Computed values

| Compound | Symmetry | Method | Remark | PbS–CdS mixing energy (Fm-3m endmembers as reference) [meV atom⁻¹] |
|---|---|---|---|---|
| Cd3PbS4 | Pm-3m | BLYP | doubtful: the cell and its end members may not have kept one structure | 44.00 |